Simulation summary

CaFe3O12Si4 (C2, No. 5) was studied in r2SCAN+U, where its average volume per atom equals 11.2 Å³ per atom.